Computed values

According to r2SCAN, Rb at infinite dilution in TaNb2W2 in Cmcm has a heat of solution of Rb of 7.40 eV, a heat of solution of Rb at saturation of 7.40 eV and a change of volume by one atom of Rb of 10.3 Å³.